Calculated properties

HISS run on LaH2Br (space group R-3m), at 1.5 GPa finished: calculated smallest direct gap = 4.007 eV